DFT results

[In(C10H12N2O8)(H2O)2]⁻ in aqueous solution, dodecahedral, singlet, ligand bound by 2 amine N and 4 carboxyl O; ligand, in any protonation state: ethylenediaminetetraacetate by B3LYP-D4/C-PCM with no outer waters -> shortest In–O(carboxyl) bond length 2.213 Å, longest bond distance between In and a carboxyl O of the ligand 2.232 Å, distance from the In center to the coordinated amine nitrogen 2.460 Å, shortest bond distance between indium and an aqua ligand 2.451 Å, longest In–water bond distance 2.457 Å